First-principles data

* scheelite LiYF4: r2SCAN0 (remark: the highest of several in any direction) LO(Γ) frequency 597 cm-1
* wolframite NiWO4: revPBE+D3 (remark: D3 may have made this false; the highest of several in any direction) LO(Γ) frequency 830 cm-1
* potassium lead chloride KPb2Cl5 (P2_1/c): BLYP (remark: the highest of several in any direction) LO(Γ) frequency 211 cm-1
* pyrochlore Nd2Zr2O7: revPBE (remark: the highest of several) LO(Γ) frequency 629 cm-1
* bismuth copper sulfide BiCu3S3 (P2_12_12_1): revPBE (remark: the highest of several in any direction) LO(Γ) frequency 314 cm-1
* ZnMn2O4 (I41/amd): r2SCAN+D3 (remark: the highest of several in any direction; with HSE06's ε∞) LO(Γ) frequency 741 cm-1
* α-Bi2Te3: BLYP (remark: it relaxed far from the starting structure; the highest of several in any direction) LO(Γ) frequency 126 cm-1
* BiTeI (P3m1): revPBE (remark: it relaxed far from the starting structure; the highest of several in any direction) LO(Γ) frequency 143 cm-1
* InTe-II: r2SCANh (remark: the same as its TO mode, since it is a metal in this method) LO(Γ) frequency 80.9 cm-1
* niobium bromide Nb3Br8 (R-3m): r2SCAN+D3 (remark: the highest of several in any direction; with HSE06's ε∞) LO(Γ) frequency 302 cm-1
* inverse spinel NiFe2O4 (Imma): B3LYP (remark: the highest of several in any direction) LO(Γ) frequency 680 cm-1
* zircon-type LuVO4: RPBE (remark: the highest of several in any direction) LO(Γ) frequency 911 cm-1
* scheelite-type BaMoO4: GGA-PBE (remark: the highest of several in any direction) LO(Γ) frequency 880 cm-1
* delafossite CuFeO2: RPBE (remark: the highest of several in any direction) LO(Γ) frequency 581 cm-1
* Li2GeO3 (Cmc2_1): PBE+D3 (remark: the highest of several in any direction) LO(Γ) frequency 871 cm-1
* potassium tantalum oxide KTaO3 (Pm-3m): RPBE (remark: the highest of several) LO(Γ) frequency 733 cm-1
* alpha-Li2IrO3: B3LYP (remark: the highest of several in any direction) LO(Γ) frequency 745 cm-1
* neodymium vanadium oxide NdVO4 (I4_1/amd): r2SCAN0 (remark: the highest of several in any direction) LO(Γ) frequency 1000 cm-1
* 1T-PtS2 (P-3m1): r2SCAN0 (remark: the highest of several in any direction) LO(Γ) frequency 356 cm-1
* rocksalt EuSe: r2SCAN meta-GGA (remark: the same as its TO mode, since it is a metal in this method) LO(Γ) frequency 134 cm-1 [experiment: zone-centre LO phonon 176 cm⁻¹ (cubic, 4.2 K, Raman scattering)]
* matlockite-type BiOBr: DFT-LDA (remark: the highest of several in any direction) LO(Γ) frequency 517 cm-1
* rocksalt YbS: vdW-DF2 (remark: the same as its TO mode, since it is a metal in this method) LO(Γ) frequency 185 cm-1 [experiment: zone-centre LO phonon 276 cm⁻¹ (77 K, IR)]
* Ruddlesden-Popper Sr2TiO4 (I4/mmm): HSE06+D3 (remark: the highest of several in any direction) LO(Γ) frequency 768 cm-1
* WOCl4 (I4): B3LYP (remark: it relaxed far from the starting structure; the highest of several in any direction) LO(Γ) frequency 934 cm-1